Simulation summary

Tl5Pb (space group Cmmm), (110) surface by DFT (r2SCAN) -> surface energy per unit area 0.37 J/m2
B82-Zr₂Al(10-10) slab (space group P6₃/mmc) by r2SCAN+rVV10 -> surface energy per unit area 2.15 J/m2
β-MoB(130) slab by DFT (r2SCAN) -> surface energy per unit area 2.77 J/m2
Nb4SiTe4 (space group Pbam), (010) surface by r2SCAN+rVV10 -> surface energy per unit area 0.15 J/m2
cubic V₂TcOs(211) slab (space group Fm-3m) by DFT (r2SCAN) -> surface energy per unit area 3.26 J/m2
Ba2Pb(AsO4)2 (space group R-3m), (11-26) surface by DFT (r2SCAN) -> surface energy per unit area 0.61 J/m2
hexagonal SrPd₃Zn₂(30-31) slab (space group P6/mmm) by DFT (r2SCAN) -> surface energy per unit area 1.23 J/m2
In8Cr(PF6)7F6 (space group P1), (11-1) surface by DFT (r2SCAN) -> surface energy per unit area 0.03 J/m2
rhombohedral Sr₇CdAl₁₂O₂₄Se₂(11-20) slab (space group R3m) by DFT (r2SCAN) (remark: perhaps lowered by a distortion) -> surface energy per unit area 1.20 J/m2
monoclinic ZnRhB₄C₁₆N₁₆(001) slab (space group C2/m) by r2SCAN+rVV10 -> surface energy per unit area 0.23 J/m2
cubic Mn₁₅Ni₁₆Ru(100) slab (space group Fm-3m) by DFT (r2SCAN) -> surface energy per unit area 2.18 J/m2
rhombohedral TlYTe₂(10-14) slab (space group R-3m) by r2SCAN+rVV10 -> surface energy per unit area 0.43 J/m2
tetragonal Hf₃TaRu₄(110) slab (space group P4/mmm) by DFT (r2SCAN) -> surface energy per unit area 2.31 J/m2
SrMg8Hg3Zn4S16 (space group I-4m2), (116) surface by DFT (r2SCAN) -> surface energy per unit area 0.65 J/m2
orthorhombic HfTiRe(101) slab (space group Imma) by DFT (r2SCAN) -> surface energy per unit area 2.66 J/m2
orthorhombic Ti₃GaC(010) slab (space group Cmcm) by DFT-PBEsol -> surface energy per unit area 2.19 J/m2